Calculated properties

Q: What does r2SCAN+U give for perovskite iron(II) titanate (Pnma)?
A: The electron effective mass along the b axis is 1.3 m₀, the electron effective mass along c is 1.6 m₀ and the electron effective mass along [100] is 1.7 m₀.

Q: What does r2SCAN give for KAg2Hg2F7 (Imm2)?
A: The electron effective mass along the b axis is 0.45 m₀, the electron effective mass along [100] is 0.50 m₀ and the electron effective mass along c is 0.65 m₀.

Q: What does r2SCAN give for Cu2In2SiS6 (Cc)?
A: The electron effective mass along a direction 9° from [10−1] is 0.21 m₀, the electron effective mass along a direction 9° from [101] is 0.25 m₀ and the electron effective mass along the b axis is 0.26 m₀.

Task: estimate the r2SCAN result for chalcocyanite (copper sulfate).
Answer: electron effective mass along c 5.8 m₀, electron effective mass along [100] 6.4 m₀ and electron effective mass along the b axis 7.2 m₀

Q: What does r2SCAN give for BaPbZn2F8 (I-4)?
A: The electron effective mass in the ab plane is 0.76 m₀ and the electron effective mass along c is 0.95 m₀.

Task: estimate the r2SCAN+rVV10 result for HfNI (Pmmn).
Answer: electron effective mass along the b axis 0.29 m₀ and electron effective mass along [100] 0.31 m₀

Task: estimate the r2SCAN+rVV10 result for K3PrAc2Se6 (C2/m).
Answer: electron effective mass along the b axis 0.46 m₀, conduction-band effective mass at 10° from the normal to the (001) plane 0.58 m₀ and effective mass of electrons at an angle of 10° to the crystallographic a axis 0.76 m₀

Q: What does r2SCAN+rVV10 give for CuGaGeTe4 (I-4)?
A: The electron effective mass in the ab plane is 0.51 m₀ and the electron effective mass along c is 0.37 m₀.

Q: What does r2SCAN+rVV10 give for Cs4HfTe4 (I-42m)?
A: The electron effective mass in the ab plane is 1.0 m₀ and the electron effective mass along c is 1.1 m₀.

Task: estimate the r2SCAN result for Sn3GeO8 (Immm).
Answer: electron effective mass along [100] 0.20 m₀, electron effective mass along the b axis 0.24 m₀ and electron effective mass along c 0.25 m₀

Q: What does r2SCAN give for CsSb(PO4)2 (P-3)?
A: The electron effective mass in the ab plane is 0.98 m₀ and the electron effective mass along c is 2.1 m₀.

Task: estimate the r2SCAN result for Nd2O2S (P-3m1).
Answer: electron effective mass in the ab plane 0.60 m₀ and electron effective mass along c 0.84 m₀

Q: What does r2SCAN+U give for manganese metastannate (Pnma)?
A: The electron effective mass along the b axis is 0.28 m₀, the electron effective mass along c is 0.30 m₀ and the electron effective mass along [100] is 0.31 m₀.

Task: estimate the r2SCAN result for SrRhF6 (R-3).
Answer: electron effective mass along c 26 m₀

Q: What does r2SCAN+rVV10 give for Rb2ZnNp2S6 (C2/m)?
A: The electron effective mass along the b axis is 4.0 m₀ and the electron effective mass along [100] is 12 m₀.

Q: What does r2SCAN+rVV10 give for Cd3(TeO3)2Cl2 (C2/m)?
A: The electron effective mass m* along a direction tilted 14° from the reciprocal axis a* is 0.36 m₀, the electron effective mass along a direction 14° from [001] is 1.6 m₀ and the electron effective mass along the b axis is 2.8 m₀.

Task: estimate the r2SCAN result for Sm6RuO12 (R-3).
Answer: electron effective mass in the ab plane 6.8 m₀ and electron effective mass along c 6.8 m₀

Q: What does r2SCAN+U+rVV10 give for CuFeBr4 (C2221)?
A: The electron effective mass along [100] is 4.4 m₀, the electron effective mass along the b axis is 6.6 m₀ and the electron effective mass along c is 37 m₀.

Q: What does r2SCAN give for K2LiAlP2 (Ibam)?
A: The electron effective mass along c is 0.45 m₀, the electron effective mass along the b axis is 0.67 m₀ and the electron effective mass along [100] is 0.70 m₀.

Task: estimate the r2SCAN result for K2TlAlF6 (R-3).
Answer: electron effective mass in the ab plane 1.2 m₀ and electron effective mass along c 2.6 m₀

Q: What does r2SCAN give for Rb3VO3Se (P21/m)?
A: The electron effective mass along the b axis is 4.2 m₀, the electron effective mass along a direction 18° from [10−1] is 5.3 m₀ and the me* along [101] is 8.2 m₀.

Task: estimate the r2SCAN+U result for mullite-type Bi2Fe2Al2O9.
Answer: electron effective mass along the b axis 5.9 m₀, electron effective mass along [100] 12 m₀ and electron effective mass along c 14 m₀

Task: estimate the r2SCAN+rVV10 result for C12H18Cu4I4N4 (P-1).
Answer: effective mass of electrons at an angle of 3° to the crystallographic a axis 0.44 m₀, conduction-band effective mass at 19° from the normal to the (001) plane 1.7 m₀ and effective electron mass along a direction 19° from [010] 4.5 m₀

Q: What does r2SCAN give for Cs3HgCd2F9 (P-3m1)?
A: The electron effective mass in the ab plane is 0.45 m₀ and the electron effective mass along c is 0.51 m₀.

Task: estimate the r2SCAN+rVV10 result for rhenium(VII) oxide (P212121).
Answer: electron effective mass along [100] 2.3 m₀ and electron effective mass along the b axis 24 m₀

Q: What does r2SCAN+rVV10 give for Rb2CdZn2Se4 (C2/m)?
A: The electron effective mass along the b axis is 0.20 m₀, the electron effective mass along a direction 22° from [001] is 0.21 m₀ and the electron effective mass along a direction 12° from [101] is 0.23 m₀.

Task: estimate the r2SCAN+rVV10 result for C11H13N5O4S (P-1).
Answer: electron effective mass m* along a direction tilted 28° from the reciprocal axis a* 8.6 m₀, electron effective mass along a direction 16° from [001] 12 m₀ and conduction-band effective mass 7° off the ac-plane normal 44 m₀

Task: estimate the r2SCAN+U result for ZnTiSn(PO4)3 (R3c).
Answer: electron effective mass in the ab plane 0.46 m₀ and electron effective mass along c 0.50 m₀

Q: What does r2SCAN+rVV10 give for CsReH2Cl8 (P-1)?
A: The electron effective mass along a direction 12° from [10−1] is 4.6 m₀ and the conduction-band effective mass 14° off the ac-plane normal is 7.9 m₀.

Q: What does r2SCAN+U give for CoTiTaO6 (P42nm)?
A: The electron effective mass in the ab plane is 1.1 m₀ and the electron effective mass along c is 0.95 m₀.

Task: estimate the r2SCAN result for Ag2AsS2 (Pc).
Answer: electron effective mass m* along a direction tilted 12° from the reciprocal axis a* 0.40 m₀, electron effective mass along a direction 12° from [001] 0.56 m₀ and electron effective mass along the b axis 0.87 m₀

Task: estimate the r2SCAN result for PrY3V4O16 (C222).
Answer: electron effective mass along [100] 1.0 m₀, electron effective mass along c 1.4 m₀ and electron effective mass along the b axis 1.4 m₀